Simulation summary

Compound; Symmetry; System; Method; Remark; Result; experiment
HfTi2SiO8; C2/m, monoclinic; -; PW91; -; hole mass (harmonic mean over directions) 2.455 m_e; -
lead metastannate; P4mm, tetragonal; -; r²SCAN; doubtful; hole mass (harmonic mean over directions) 1.691 m_e; -
Pb2HfTiO6; Fm-3m; -; rSCAN; -; hole mass (harmonic mean over directions) 0.465 m_e; -
orthorhombic tin(II) sulfide; Pnma, orthorhombic; -; revPBE; -; hole mass (harmonic mean over directions) 0.289 m_e; hole mass = 0.95 m_e (orthorhombic, density-of-states)
WMo3S3Se5; P3m1, trigonal; +3% biaxial strain in the (0001) plane, other dimensions held; PBE+D3(BJ); -; "hole mass (harmonic mean over directions) 0.876 m_e; energy relative to the unstrained cell 24.73 meV/atom; mean in-plane stress, positive in tension 6.732 GPa"; -
ZrGeSiO6; P2, monoclinic; -; GGA-PBE; doubtful; hole mass (harmonic mean over directions) 2.692 m_e; -
YSc7N8; P2/m, monoclinic; -; r²SCAN; doubtful: the gap is so narrow that the bands may be inverted; hole mass (harmonic mean over directions) 0.344 m_e; -
GaPO4; Pnma; -; rSCAN; -; hole mass (harmonic mean over directions) 1.865 m_e; -
Hf3ZrS8; C2/m; +3% uniaxial strain along [001]; rev-vdW-DF2; -; "hole mass (harmonic mean over directions) 0.651 m_e; energy relative to the unstrained cell 8.383 meV/atom; uniaxial stress, positive in tension 4.096 GPa"; -
GaSc2BN4; P3m1, trigonal; -; GGA-PBE; -; hole mass (harmonic mean over directions) 0.629 m_e; -
BiSbTe3; -; freestanding sheet, -3% biaxial strain in its plane; GGA-PBEsol; -; "hole mass (harmonic mean over directions) 0.222 m_e; energy relative to the unstrained cell 14.26 meV/atom; mean in-plane stress, positive in tension -2.510 N/m"; -
zirconium orthogermanate; P-4m2, tetragonal; -; MS2; doubtful; hole mass (harmonic mean over directions) 1.484 m_e; -